First-principles data

## gaseous CoCl(CO)3⁻, doublet, anion of: tricarbonylchlorocobalt
ωB97X-D3(BJ) results
min. Hirshfeld spin on one CO ligand: -0.06
max. Hirshfeld spin population per carbonyl ligand: -0.02

## gaseous RhI(CO)3⁺, doublet, cation of: tricarbonyliodorhodium
ωB97X-D3(BJ) results
min. Hirshfeld spin on one CO ligand: 0.00
max. Hirshfeld spin population per carbonyl ligand: 0.03